DD-r2SCAN run on 4H-SiC, gallium replacing silicon adjacent to vanadium replacing silicon, on the hexagonal site of Si and the quasi-cubic site of Si, net spin 1 μB at charge -1 and 2 μB at charge -2 (remark: the pair isn't bound at some charges; such values missed their lab check) finished: vertical luminescence energy for conduction-band electron capture, initial defect charge -1 = 0.46 eV, E_abs for electron photoemission to the conduction band from q = -2 (vertical) = 1.24 eV, Eem for hole capture at q = -2 (vertical, if radiative) = 2.26 eV, vertical excitation energy from the VBM to the defect level, initial charge state -1 = 3.04 eV